Ge3As4 (space group P-43m) by r2SCAN0 -> calculated VBM–CBM gap 1.40 eV
Sr2ZnAgP2 (space group P-6m2) by GGA-PBEsol -> formation energy from the elements -0.71 eV per atom